Simulation summary

(110) Nb3SiN surface (space group Cmcm), 12.5 Å film by PBEsol -> D(E) averaged from about 0.2 eV below to about 0.2 eV above E_F 0.625 states/eV per atom
(001) La2BiTe surface (space group I41/amd), 9.7 Å film by LDA (remark: doubtful) -> D(E) averaged from about 0.2 eV below to about 0.2 eV above E_F 0.464 states/eV per atom
ZrMn6AlSn5 (space group P-6m2), Sb_Sn center (site 2 of 4), 20% Sb by PBEsol+DMFT -> highest long-lived on-site d-electron moment in the paramagnetic (PM) phase 2.182 Bohr magnetons, largest instantaneous d-electron local moment 2.769 Bohr magnetons
HfTi3Pt18In2 (space group I4mm) by PBEsol -> average volume per atom 15.3 Å^3/atom
Pt6Cu5Al (space group C2/m), Co_Cu center (site 3 of 3), 1 in 15 by r2SCAN+rVV10 -> D(E) averaged from about 0.4 eV below to about 0.4 eV above E_F 0.545 states/eV per atom, spin polarization near E_F -8.18 %, total magnetic moment per cell 2.913 Bohr magnetons, maximum local spin moment 2.258 Bohr magnetons
(11-20) Cu2SnP2 surface (space group P-3m1), 7.6 Å film by PBEsol -> γ_surf 0.78 J m⁻²
ZrTiTe3 (space group P21/m) by HSE06 -> calculated E_gap 0.00 eV
In3Ga2AlN3As3 (space group Cm) by WC -> calculated E_gap 0.00 eV
(010) Au6In2Sn surface (space group C2/m), 8.0 Å film by vdW-DF3-opt1 -> calculated E_gap 0.00 eV
ordered Ga0.5Al0.5Cl2 (space group P21/c), O_Cl center (site 2 of 4), 1 in 16 by rVV10 -> total magnetic moment per cell 1 Bohr magnetons
(110) Ni5Cu surface (space group P4/mmm), 3.5 Å film by r2SCAN -> net magnetization 0.61 μB per atom
RuCu8Al3 (space group P3m1), neutral Cu vacancy (site 6 of 8), 36-atom cell by r2SCAN+SOC -> D(E) averaged from about 0.4 eV below to about 0.4 eV above E_F 0.365 states/eV per atom
TaCu (space group P4/nmm) by PET-MAD-S 1.6 (machine-learned potential) -> frequency of the lowest Γ-point optical mode (negative values denote imaginary frequencies) 86.22 cm^-1
Pb3CdSSe3 (space group P1), neutral H interstitial, 32-atom cell, from the pure elements by PET-OMAD-S (machine-learned potential) -> defect formation enthalpy ΔH_f 0.60 eV
Ge2CSn3Si2 (space group Cm) by r2SCAN -> excess enthalpy over a mechanical mixture of Cm Ge3Sn3Si2 and Cm C3Sn3Si2 56.36 meV atom⁻¹
AuAsTe (space group P-1), (010) surface, 10.7 Å film by PBEsol -> work function 4.26 eV
InNiGe (space group F-43m) by LDA (remark: doubtful: it includes the strain energy of another functional's geometry) -> heat of formation -0.12 eV per atom
Mg3Y3PdCuAl (space group P3), neutral Pd_Mg center, 27-atom cell by HSE06 -> D(E) averaged from about 0.4 eV below to about 0.4 eV above E_F 0.608 states/eV per atom
LaAlGeO5 (space group C2/c), neutral Vac_O center (next to 2 Al), 32-atom cell, from the pure elements by HSE06 -> defect formation enthalpy ΔH_f 6.76 eV
(010) HgN2 surface (space group C2/m), 8.7 Å film by LDA -> ionization potential 5.16 eV
MgRh2Ni (space group I-4m2), (100) surface, 7.5 Å film by vdW-DF -> work function 4.11 eV
SrAg6Zn6 (space group C2/m), neutral Ag_i center, 26-atom cell, from the pure elements by r2SCAN -> defect formation enthalpy ΔH_f 1.86 eV
α-potassium octahydrotriborate, zinc substituting for boron (4-fold site), 16.7% Zn doping by LDA -> total magnetic moment per cell 1 Bohr magnetons, maximum local spin moment 0.406 Bohr magnetons
IrRh4, thin (110)-oriented layer, about 8 Å thick ({210} on the underlying cubic axes), with Pt for the outermost Rh by PBEsol+SOC -> D(E) averaged from about 0.2 eV below to about 0.2 eV above E_F 1.390 states/eV per atom